Formula & Case & Theory & Remark & Result \\
\hline
amorphous 1:1:4 indium-gallium-zinc oxide & O atom (bonded to 2 Ga and 1 Zn; 3.71 Å from the defect) at interstitial H (charge +1; as a hydroxyl; nearest metals Zn at 2.4 Å, Ga at 2.4 Å, Zn at 2.6 Å, In at 2.7 Å and Ga at 3.3 Å) & DFT-r2SCAN & not checked against measurements; a learned potential made the glass; includes a lasting rearrangement of the glass; without the cell's charged background, about 0.2 eV higher per unit of positive charge; with the core hole its sign may differ & O 1s BE shift (initial state only) vs. mean O BE of the defect-free film 0.52 eV; initial-state oxygen 1s core-electron binding energy minus that of the same atom without the defect 0.11 eV \\
Ir(C2H4)* → Ir* + C2H4* (IrAl(110), Al/Ir-terminated, precovered with 5.9 AlCl nm⁻²) & surface cell area 1.02 nm² & optB88-vdW//rev-vdW-DF2 & the same calculation in rev-vdW-DF2 missed its lab check on clean surfaces' barriers; the layer rearranges into a higher form than its reference, and a lower one may exist; only an estimate, as no saddle converged & Ea from the adsorbed reactant 2.06 eV \\